Computed values

Task: estimate the G0W0@ωB97X-D3(BJ)//ωB97X-D3(BJ) result for gaseous Bi(NH2)3 (name: triamidobismuth) (remark: not checked against measurements).
Answer: binding energy of occupied level 2 (counted from the highest, with levels of like energy grouped) 9.8 eV, binding energy of occupied level 3 (counted from the highest, with levels of like energy grouped) 11.1 eV, binding energy of occupied level 4 (counted from the highest, with levels of like energy grouped) 12.5 eV, binding energy of occupied level 5 (counted from the highest, with levels of like energy grouped) 15.7 eV, binding energy of occupied level 6 (counted from the highest, with levels of like energy grouped) 18.4 eV and binding energy of occupied level 7 (counted from the highest, with levels of like energy grouped) 25.5 eV

Task: estimate the G0W0@ωB97X-D3(BJ)//ωB97X-D3(BJ) result for gaseous AlMe2(O2CH) (name: (formato)dimethylaluminium) (remark: not checked against measurements).
Answer: binding energy of occupied level 2 (counted from the highest, with levels of like energy grouped) 11.5 eV, binding energy of occupied level 3 (counted from the highest, with levels of like energy grouped) 12.5 eV, binding energy of occupied level 4 (counted from the highest, with levels of like energy grouped) 13.8 eV, binding energy of occupied level 5 (counted from the highest, with levels of like energy grouped) 14.4 eV, binding energy of occupied level 6 (counted from the highest, with levels of like energy grouped) 16.3 eV and binding energy of occupied level 7 (counted from the highest, with levels of like energy grouped) 17.2 eV

Task: estimate the G0W0@ωB97X-D3(BJ)//ωB97X-D3(BJ) result for gaseous AlEt3 (name: triethylaluminium) (remark: not checked against measurements).
Answer: binding energy of occupied level 2 (counted from the highest, with levels of like energy grouped) 11.9 eV, binding energy of occupied level 3 (counted from the highest, with levels of like energy grouped) 12.3 eV, binding energy of occupied level 4 (counted from the highest, with levels of like energy grouped) 12.7 eV, binding energy of occupied level 5 (counted from the highest, with levels of like energy grouped) 14.4 eV, binding energy of occupied level 6 (counted from the highest, with levels of like energy grouped) 14.8 eV and binding energy of occupied level 7 (counted from the highest, with levels of like energy grouped) 15.1 eV

Task: estimate the G0W0@ωB97X-D3(BJ)//ωB97X-D3(BJ) result for gaseous In(SiCl3)Cl2 (name: dichloro(trichlorosilyl)indium) (remark: not checked against measurements).
Answer: binding energy of occupied level 2 (counted from the highest, with levels of like energy grouped) 11.6 eV, binding energy of occupied level 3 (counted from the highest, with levels of like energy grouped) 12.1 eV, binding energy of occupied level 4 (counted from the highest, with levels of like energy grouped) 12.4 eV, binding energy of occupied level 5 (counted from the highest, with levels of like energy grouped) 12.8 eV, binding energy of occupied level 6 (counted from the highest, with levels of like energy grouped) 13.4 eV and binding energy of occupied level 7 (counted from the highest, with levels of like energy grouped) 14.0 eV

Task: estimate the G0W0@ωB97X-D3(BJ)//ωB97X-D3(BJ) result for gaseous Zn(OH)(acac) (name: (acetylacetonato)(hydroxo)zinc) (remark: not checked against measurements).
Answer: binding energy of occupied level 2 (counted from the highest, with levels of like energy grouped) 10.2 eV, binding energy of occupied level 3 (counted from the highest, with levels of like energy grouped) 10.4 eV, binding energy of occupied level 4 (counted from the highest, with levels of like energy grouped) 11.0 eV, binding energy of occupied level 5 (counted from the highest, with levels of like energy grouped) 11.8 eV, binding energy of occupied level 6 (counted from the highest, with levels of like energy grouped) 12.7 eV and binding energy of occupied level 7 (counted from the highest, with levels of like energy grouped) 13.4 eV